Simulation summary

## amorphous ZrF4, top Zr atom (originally bonded to 6 F) carrying 3 acac (the surface has 3 F fewer), 1.39 nm² cell
r2SCAN+rVV10 results
remark: a state may be metastable; crowded by its periodic images; one site of one small amorphous model
Bader charge of the Zr atom: 2.87 e
total Bader charge of the ligands: -1.80 e
outward displacement of the Zr atom: 0.12 Å
length of the Zr atom's shortest bond to the surface: 2.18 Å
number of the Zr atom's remaining bonds to the surface: 5